rhombohedral Ba1 In1 Ir1 Zn1 (space group R3m, #160); vdW-DF3-opt2; density of states within about 0.4 eV of the Fermi energy: 0.582 states/eV per atom